DFT results

compound  symmetry  case  functional  remark  result
CaLa2Zn  P4/mmm  neutral vacant Ca site (Va_Ca), cell size N_atoms = 32  DFT-PBEsol  -  density of states within about 0.4 eV of the Fermi level 1.229 states/eV per atom
Hf4Ir3Cu  I4/mmm  -  DFT-PBEsol  -  density of states within about 0.4 eV of the Fermi level 0.601 states/eV per atom; shear modulus (Hill average) 44.49 GPa; Young's modulus (Hill average) 123.5 GPa; elastic constant C11 283.2 GPa; elastic constant C12 135.9 GPa; elastic constant C13 168.4 GPa
Mg2In3  R-3m  neutral In vacancy (next to 9 In and 3 Mg), 35-atom cell, In-rich  PET-MAD-S 1.6 (machine-learned potential)  doubtful: it relaxed to a cell whose proportions differ from the given one's by over 8%  formation energy 0.50 eV
K3BAs2  C2/c  P at the As position (P_As), 1 out of 8  hybrid DFT (HSE06)  -  substitution energy -0.11 eV
Hf2AsP  R3m  Sc at the Hf position (Sc_Hf) (site 2 of 2), 1 out of 26  optB86b-vdW  -  density of states within about 0.4 eV of the Fermi level 0.222 states/eV per atom
Rb2NiBr5  I4mm  (100) surface plane, thickness t = 11.1 Å  DFT-PBEsol  -  ionization energy 5.91 eV
CsScS2  R3m  -  PET-OMat-S (machine-learned potential)  without LO-TO splitting  highest zone-center phonon 307 cm⁻¹
ScZrRuCo  F-43m  -  DFT-PBEsol  -  formation energy -0.50 eV per atom
In3Se4  -  Pb at the In position (Pb_In) (6-fold site) in a sheet, 1 out of 12  SCAN+rVV10  doubtful: it includes the strain energy of another functional's geometry  substitution energy 0.33 eV
TaSn2S4Se2  P-3m1  neutral Sn self-interstitial (Sn_i), cell size N_atoms = 36  HSE12s  -  density of states within about 0.4 eV of the Fermi level 0.211 states/eV per atom
Au5AgZn4  P4/mmm  (110) surface plane, thickness t = 8.6 Å  DFT (r2SCAN)  -  surface energy 0.95 J/m²
K2PbCr2O8  R-3m  neutral vacant O site (Va_O) (site 2 of 2), cell size N_atoms = 26  DFT (r2SCAN)  -  mean outward shift of the defect site's first shell of neighbours 0.969 Å; largest shift of a host atom 0.972 Å
BaMg2PtAu  I4mm  (100) surface plane, thickness t = 8.7 Å  hybrid DFT (HSE06)  -  density of states within about 0.2 eV of the Fermi level 0.344 states/eV per atom
PtNiCuRu  Imm2  -  r2SCAN-L  doubtful: it includes the strain energy of another functional's geometry  energy of mixing from PtNiCu2 and PtNiRu2 in the P4mm structure 122.0 meV/atom
InBP2  R3m  (11-20) surface, 9.1 Å film  DFT (r2SCAN)  -  computed band gap 0.78 eV
Rb2CdF2Cl2  I4/mmm  (100) surface, 6.9 Å film  DFT (r2SCAN)  -  computed band gap 4.23 eV
Mg4CuGa  I422  Cd at the Mg position (Cd_Mg), 1 out of 16  DFT (r2SCAN)  -  lattice constant a 6.656 Å; lattice constant c 5.095 Å; mean distance from the doped site to its 15 nearest neighbours 3.189 Å; change in volume per atom -0.321 %
Sc3GaAlN5  Imm2  -  DFT-PBEsol  -  transverse speed of sound in a polycrystal 5.433 km/s; elastic Debye temperature 822.2 K
Y3BiTe2  C2/m  Sc at the Y position (Sc_Y) (site 2 of 2), 1 out of 15  hybrid DFT (HSE06)  -  density of states within about 0.4 eV of the Fermi level 0.394 states/eV per atom
Ba2CuO2F2  I4/mmm  neutral Ba-on-Cu antisite (Ba_Cu), cell size N_atoms = 35  DFT (r2SCAN)  -  mean outward shift of the defect site's first shell of neighbours 0.235 Å; largest shift of a host atom 0.302 Å
SrCu2Si2  I4/mmm  (100) surface plane, thickness t = 4.1 Å  hybrid DFT (HSE06)  -  computed band gap 0.00 eV
Pt3In7  Im-3m  Al substituting for Pt, 1 in 12  hybrid DFT (HSE06)  -  density of states within about 0.4 eV of the Fermi level 0.173 states/eV per atom
RuCo2PtSi2  P4mm  -  TASK  -  magnetic moment 0.34 μB per atom
Cs2NbClI5  I4mm  neutral vacant I site (Va_I) (site 1 of 2), 36-atom host supercell, chemical potentials taken from the elemental phases  r2SCAN+SOC  doubtful: it includes the strain energy of another functional's geometry  formation energy 1.79 eV